gaseous W(CO)2(PH3) (name: dicarbonyl(phosphine)tungsten) was studied in G0W0@ωB97X-D3(BJ)//ωB97X-D3(BJ) (remark: not checked against measurements), where its negative of the energy of occupied level 7 relative to vacuum, counted from the highest, degenerate levels grouped equals 13.6 eV, its negative of the energy of occupied level 8 relative to vacuum, counted from the highest, degenerate levels grouped equals 13.9 eV, its negative of the energy of occupied level 9 relative to vacuum, counted from the highest, degenerate levels grouped equals 14.1 eV, its negative of the energy of occupied level 10 relative to vacuum, counted from the highest, degenerate levels grouped equals 14.2 eV, its negative of the energy of occupied level 11 relative to vacuum, counted from the highest, degenerate levels grouped equals 14.6 eV and its negative of the energy of occupied level 12 relative to vacuum, counted from the highest, degenerate levels grouped equals 17.1 eV.
Within G0W0@ωB97X-D3(BJ)//ωB97X-D3(BJ), gaseous MoCpH(CO)3 (name: tricarbonyl(cyclopentadienyl)hydridomolybdenum) (remark: not checked against measurements) is found to have a negative of the energy of occupied level 7 relative to vacuum, counted from the highest, degenerate levels grouped of 14.5 eV, a negative of the energy of occupied level 8 relative to vacuum, counted from the highest, degenerate levels grouped of 14.7 eV, a negative of the energy of occupied level 9 relative to vacuum, counted from the highest, degenerate levels grouped of 15.1 eV, a negative of the energy of occupied level 10 relative to vacuum, counted from the highest, degenerate levels grouped of 15.6 eV, a negative of the energy of occupied level 11 relative to vacuum, counted from the highest, degenerate levels grouped of 18.2 eV and a negative of the energy of occupied level 12 relative to vacuum, counted from the highest, degenerate levels grouped of 18.2 eV.
gaseous CoCl (name: cobalt monochloride) was studied in G0W0@ωB97X-D3(BJ)//ωB97X-D3(BJ) (remark: not checked against measurements), where its negative of the energy of occupied level 7 relative to vacuum, counted from the highest, degenerate levels grouped equals 11.9 eV, its negative of the energy of occupied level 8 relative to vacuum, counted from the highest, degenerate levels grouped equals 11.9 eV, its negative of the energy of occupied level 9 relative to vacuum, counted from the highest, degenerate levels grouped equals 12.4 eV and its negative of the energy of occupied level 10 relative to vacuum, counted from the highest, degenerate levels grouped equals 23.3 eV.
Within G0W0@ωB97X-D3(BJ)//ωB97X-D3(BJ), gaseous HfCl4(py) (name: tetrachloro(pyridine)hafnium) (remark: not checked against measurements) is found to have a negative of the energy of occupied level 7 relative to vacuum, counted from the highest, degenerate levels grouped of 12.0 eV, a negative of the energy of occupied level 8 relative to vacuum, counted from the highest, degenerate levels grouped of 12.1 eV, a negative of the energy of occupied level 9 relative to vacuum, counted from the highest, degenerate levels grouped of 12.3 eV, a negative of the energy of occupied level 10 relative to vacuum, counted from the highest, degenerate levels grouped of 12.7 eV, a negative of the energy of occupied level 11 relative to vacuum, counted from the highest, degenerate levels grouped of 12.8 eV and a negative of the energy of occupied level 12 relative to vacuum, counted from the highest, degenerate levels grouped of 13.6 eV.
Within G0W0@ωB97X-D3(BJ)//ωB97X-D3(BJ), gaseous NO (name: nitric oxide) (remark: not checked against measurements) is found to have a negative of the energy of occupied level 7 relative to vacuum, counted from the highest, degenerate levels grouped of 22.0 eV, a negative of the energy of occupied level 8 relative to vacuum, counted from the highest, degenerate levels grouped of 23.2 eV and a negative of the energy of occupied level 9 relative to vacuum, counted from the highest, degenerate levels grouped of 37.7 eV.
Within G0W0@ωB97X-D3(BJ)//ωB97X-D3(BJ), gaseous Ru(OH) (name: hydroxoruthenium) (remark: not checked against measurements) is found to have a negative of the energy of occupied level 7 relative to vacuum, counted from the highest, degenerate levels grouped of 10.3 eV, a negative of the energy of occupied level 8 relative to vacuum, counted from the highest, degenerate levels grouped of 10.9 eV, a negative of the energy of occupied level 9 relative to vacuum, counted from the highest, degenerate levels grouped of 11.6 eV, a negative of the energy of occupied level 10 relative to vacuum, counted from the highest, degenerate levels grouped of 11.8 eV, a negative of the energy of occupied level 11 relative to vacuum, counted from the highest, degenerate levels grouped of 15.0 eV and a negative of the energy of occupied level 12 relative to vacuum, counted from the highest, degenerate levels grouped of 28.6 eV.
Within G0W0@ωB97X-D3(BJ)//ωB97X-D3(BJ), gaseous Nb(OMe)2 (name: dimethoxoniobium) (remark: not checked against measurements) is found to have a negative of the energy of occupied level 7 relative to vacuum, counted from the highest, degenerate levels grouped of 16.2 eV, a negative of the energy of occupied level 8 relative to vacuum, counted from the highest, degenerate levels grouped of 21.7 eV, a negative of the energy of occupied level 9 relative to vacuum, counted from the highest, degenerate levels grouped of 22.2 eV, a negative of the energy of occupied level 10 relative to vacuum, counted from the highest, degenerate levels grouped of 29.7 eV, a negative of the energy of occupied level 11 relative to vacuum, counted from the highest, degenerate levels grouped of 30.4 eV and a negative of the energy of occupied level 12 relative to vacuum, counted from the highest, degenerate levels grouped of 38.4 eV.
Within G0W0@ωB97X-D3(BJ)//ωB97X-D3(BJ), gaseous ZrCl2(OtBu) (name: (tert-butoxo)dichlorozirconium) (remark: not checked against measurements) is found to have a negative of the energy of occupied level 7 relative to vacuum, counted from the highest, degenerate levels grouped of 12.9 eV, a negative of the energy of occupied level 8 relative to vacuum, counted from the highest, degenerate levels grouped of 13.2 eV, a negative of the energy of occupied level 9 relative to vacuum, counted from the highest, degenerate levels grouped of 13.6 eV, a negative of the energy of occupied level 10 relative to vacuum, counted from the highest, degenerate levels grouped of 13.9 eV, a negative of the energy of occupied level 11 relative to vacuum, counted from the highest, degenerate levels grouped of 14.5 eV and a negative of the energy of occupied level 12 relative to vacuum, counted from the highest, degenerate levels grouped of 15.9 eV.